[ωB97X-D3(BJ)] gaseous Zr(OMe)4(OMe2)⁺, doublet, cation of: (dimethyl ether)tetramethoxozirconium: stockholder (Hirshfeld) charge on Zr = 0.81 e, Hirshfeld charge of the least positive methoxo (OCH₃) ligand = -0.15 e, highest Hirshfeld charge on a methoxy ligand = 0.28 e, Hirshfeld charge on the dimethyl ether ligand = 0.36 e, Hirshfeld spin population on the Zr atom = 0.00, lowest Hirshfeld spin population among the individual methoxo ligands = 0.00